{"compound": "RhMgDy4", "space_group": "F-43m, #216", "method": "r2SCAN", "unscreened Drude plasma frequency ħω_p [eV]": 1.37, "lowest bulk plasmon energy [eV]": 12.51, "plasmonic FOM (−Re ε/Im ε) at 633 nm": 0.01, "solar energy absorption of an opaque layer [%]": 41, "luminous transmittance of a 10 nm thick film [%]": 22, "absorptive part ε_2 of the interband dielectric function averaged from 800 to 2500 nm": 40}
{"compound": "GaAuPt2", "space_group": "P4/mmm, #123", "method": "r2SCAN", "shear elastic modulus [GPa]": 47.6, "modulus of elasticity [GPa]": 132, "ν": 0.39, "volumetric mass density [g/cm^3]": 17.6, "K [GPa]": 199, "universal elastic anisotropy index": 0.32}
{"compound": "Pt2Mg2Y", "space_group": "I4/mmm, #139", "method": "r2SCAN", "real part of the dielectric constant at a wavelength of 633 nm": -7.0, "optical dielectric constant (imaginary part, 633 nm)": 14}
{"compound": "AlMnTlF6", "space_group": "Imma, #74", "method": "r²SCAN+U shifted to the HSE06 gap", "threshold energy for direct absorption of 1 per micrometer [eV]": 4.80, "calculated onset energy in excess of the band gap E_g [eV]": 0.13, "threshold energy for direct absorption of 10 per micrometer [eV]": 7.31, "α_direct at λ = 589 nm [per μm]": 0.00, "ideal solar cell efficiency for a 0.5 μm thick absorber with direct absorption only [%]": 0.0}
{"compound": "RhPtCu3", "space_group": "C2/m", "method": "r2SCAN", "maximum ρλ over the transport axes [×10⁻¹⁶ Ω m²]": 15.7, "spin polarization of the current [%]": 11}
{"compound": "Ag2CuPd", "space_group": "P4/mmm, #123", "method": "r2SCAN", "unscreened Drude plasma frequency ħω_p [eV]": 7.15, "minimum principal-axis bare plasma energy ħω_p,min [eV]": 6.89, "plasmonic FOM (−Re ε/Im ε) at 633 nm": 0.72, "solar energy absorption of an opaque layer [%]": 32, "luminous transmittance of a 10 nm thick film [%]": 35, "width of the hyperbolic region [eV]": 0.00}
{"compound": "AlCaSr2Si2", "space_group": "Ibam, #72", "method": "r2SCAN", "V/N [Å³/atom]": 28.5}
{"compound": "KRb4CsSb2", "space_group": "P-6m2, #187", "method": "r²SCAN+rVV10", "main component V_zz of the EFG tensor at Cs [×10²¹ V/m²]": 16.8, "cesium electric field gradient (EFG) asymmetry parameter": 0.00, "magnitude of e²qQ/h at the Cs site [MHz]": 1.39, "highest Cs NQR frequency [MHz]": 0.299, "main component V_zz of the EFG tensor at K [×10²¹ V/m²]": 3.43, "potassium electric field gradient (EFG) asymmetry parameter": 0.00}
{"compound": "PbRa2Se3", "space_group": "Immm, #71", "method": "r²SCAN+rVV10", "mean atoms-in-molecules (AIM) basin volume for Ra [Å^3]": 32.2, "mean atoms-in-molecules (AIM) basin volume for Pb [Å^3]": 28.8, "mean atoms-in-molecules (AIM) basin volume for Se [Å^3]": 40.5}
{"compound": "NpNaRb2F6", "space_group": "P-1, #2", "method": "r2SCAN", "net magnetic moment μ [μB/atom]": 0.40}
{"compound": "La2Pd3P4", "space_group": "P-4m2", "method": "HSE06", "calculated band-gap energy [eV]": 0.00}
{"compound": "InAg5Mg3", "space_group": "P63/mcm, #193", "method": "r2SCAN", "perceptual lightness L*": 89, "color coordinate a*": 0.00, "yellowness (b*)": 0.00, "chroma C*": 0.00}
{"compound": "In2Mg3F8", "space_group": "C2/m, #12", "method": "r²SCAN+rVV10", "m*_e (∥ layers) [m0]": 0.63, "electron DOS mass m_de [m0]": 2.0, "conduction band effective density of states N_c at 300 K [per cm³]": 7e+19, "spacing of the two lowest CBs [eV]": 0.01, "m_h [m0]": 1.4, "in-plane hole effective mass [m0]": 1.1}
{"compound": "Ga4CuRhSc2", "space_group": "Amm2, #38", "method": "r2SCAN", "N(E_F) [per eV per atom]": 0.38}
{"compound": "AuY4C2", "space_group": "Cmcm, #63", "method": "r2SCAN", "average Bader charge of Y [e]": 1.65, "average Bader charge of Au [e]": -2.00, "average Bader charge of C [e]": -2.30}
{"compound": "Na6HF5", "space_group": "C2/m, #12", "method": "r2SCAN", "calculated band-gap energy [eV]": 6.00}
{"compound": "MnTl2Br4", "space_group": "P21/m, #11", "method": "HSE06", "calculated direct gap E_g^dir [eV]": 4.21, "bandgap calculated with spin–orbit coupling (SOC) [eV]": 3.67}
{"compound": "SnRhMn", "space_group": "P63/mmc, #194", "method": "r2SCAN", "real part of the dielectric constant at a wavelength of 633 nm": -2.3, "optical dielectric constant (imaginary part, 633 nm)": 15}
{"compound": "TlFr2F3", "space_group": "Cmcm, #63", "method": "HSE06", "calculated direct gap E_g^dir [eV]": 3.65, "bandgap calculated with spin–orbit coupling (SOC) [eV]": 3.41, "calculated lowest direct energy gap with spin–orbit effects [eV]": 3.49}
{"compound": "Gd6OsO12", "space_group": "R-3", "method": "r²SCAN shifted to the HSE06 gap", "refractive index perpendicular to the c axis at 589 nm": 2.27, "refractive index along the c axis at 589 nm": 2.21}
{"compound": "In2VTi3", "space_group": "P-3m1, #164", "method": "r2SCAN", "maximum ρλ over the transport axes [×10⁻¹⁶ Ω m²]": 30.2, "spin polarization of the current [%]": -58}
{"compound": "RhTb6Br10", "space_group": "P-1, #2", "method": "r²SCAN+rVV10", "stiffness matrix element C24 [GPa]": 0.5, "stiffness matrix element C25 [GPa]": -1.0, "stiffness matrix element C26 [GPa]": -7.4, "stiffness matrix element C34 [GPa]": -9.6, "stiffness matrix element C35 [GPa]": -6.1, "stiffness matrix element C36 [GPa]": 0.8}
{"compound": "SnTeSe", "space_group": "Pnma", "method": "r²SCAN+rVV10", "ε″ (interband, 3 eV)": 15, "ε″ (interband, 5 eV)": 7.0}
{"compound": "Ag5Te6", "space_group": "C2/m, #12", "method": "r²SCAN+rVV10", "plasma frequency [eV]": 4.50, "root mean square (RMS) electron velocity on the Fermi surface [×10⁵ m/s]": 5.90, "interconnect figure of merit ρλ [×10⁻¹⁶ Ω m²]": 15.4, "ω_p,min [eV]": 4.00, "maximum plasma energy ħω_p [eV]": 5.10, "product of resistivity and electron mean free path along the most favourable axis [×10⁻¹⁶ Ω m²]": 12.6}